{"formula": "amorphous InGaZnO4 (cooled at 270 K/ps)", "case": "O atom (bonded to 1 In and 3 Zn at 1.89 to 2.17 Å) (the higher in coupling of 2 such), defect-free, quenched sample 8", "xc": "DFT (r2SCAN)", "remark": "such values missed their lab check; a learned potential made the glass", "¹⁷O quadrupolar coupling constant C_Q [MHz]": 3.57, "asymmetry parameter η of the electric field gradient tensor": 0.44}
{"formula": "amorphous phase of In-Ga-Zn-O with 1:3:2 cation stoichiometry", "case": "O atom (bonded to 2 Ga and 2 Zn at 1.95 to 2.05 Å), pristine, quenched model 1", "xc": "r2SCAN with semicore states", "remark": "such values missed their lab check; a learned potential made the glass", "¹⁷O quadrupolar coupling constant C_Q [MHz]": -2.16}